DFT results

Ba3Be4Si4B4O21 in P21; r2SCAN (remark: without LO-TO splitting); highest Γ-point phonon frequency 1205 cm^-1